Simulation summary

* NaAcF4 [P3]: r2SCAN0 net magnetic moment μ 0.00 μB/atom
* Mn3FeGe4 [R3]: GGA-PBE net magnetic moment μ 0.90 μB/atom
* BeAl2O4 [P21/m]: r²SCAN net magnetic moment μ 0.00 μB/atom
* VOF2·H2O [Cm]: r2SCAN+rVV10 net magnetic moment μ 0.00 μB/atom
* KGa3O5 [R32]: r²SCAN net magnetic moment μ 0.00 μB/atom
* Li2MoCl6 [R-3]: r2SCAN+U+rVV10 net magnetic moment μ 0.22 μB/atom
* Li2BaZn2O4 [C2/m]: r²SCAN net magnetic moment μ 0.00 μB/atom
* Li2GeTeO6 [R3]: r2SCANh net magnetic moment μ 0.00 μB/atom
* CaSnCl4 [C2/m]: HSE06+D3 net magnetic moment μ 0.00 μB/atom
* Ce2SbN [R-3m]: r²SCAN net magnetic moment μ 0.00 μB/atom
* Cs2In3I11 [C2]: GGA-PBE net magnetic moment μ 0.00 μB/atom
* NaPrMn2O6 [Imm2]: r²SCAN (remark: 4f moments left out) net magnetic moment μ 0.00 μB/atom
* PbO [Pnma]: r2SCAN+rVV10 net magnetic moment μ 0.00 μB/atom
* Cr3MoO8 [P21/c]: r2SCAN+U (remark: the magnetic order is undecided) net magnetic moment μ 0.67 μB/atom
* RbTl2Cr3Se6 [C2/m]: r²SCAN net magnetic moment μ 0.75 μB/atom
* YHSe [P-6m2]: r²SCAN net magnetic moment μ 0.00 μB/atom
* Th2SbON [I-4m2]: r2SCAN+D4 net magnetic moment μ 0.00 μB/atom
* MgZr2OsCu2 [P-3m1]: r²SCAN net magnetic moment μ 0.00 μB/atom
* RbPt4Ge2 [R-3m]: r²SCAN net magnetic moment μ 0.00 μB/atom
* CsTlO2 [R-3m]: r2SCAN+rVV10 net magnetic moment μ 0.00 μB/atom
* Pd3Pt3Sn2Ge [P-62m]: r²SCAN net magnetic moment μ 0.00 μB/atom
* Cs3LaF6 [P21/c]: GGA-PBE net magnetic moment μ 0.00 μB/atom
* Hf6NiAl2 [P-62m]: r²SCAN net magnetic moment μ 0.00 μB/atom
* LiLa2MnO6 [Fm-3m]: r2SCAN+U (remark: the magnetic order is undecided) net magnetic moment μ 0.20 μB/atom
* Na2BaNiO4 [I-42m]: r2SCAN+U net magnetic moment μ 0.00 μB/atom
* ZnAl2Te4 [Pc]: r2SCAN+rVV10 net magnetic moment μ 0.00 μB/atom
* MnVO4 [C2/c]: GGA-PBE net magnetic moment μ 0.00 μB/atom
* CoSnF6 [R-3]: r2SCAN+U net magnetic moment μ 0.00 μB/atom
* Na2AgSn2 [I41/a]: r²SCAN net magnetic moment μ 0.00 μB/atom
* NaCuZnS2 [P3m1]: HSEsol net magnetic moment μ 0.00 μB/atom
* AgBiOI2 [P21/m]: r2SCAN+rVV10 net magnetic moment μ 0.00 μB/atom
* TiNF [I41md]: r²SCAN net magnetic moment μ 0.00 μB/atom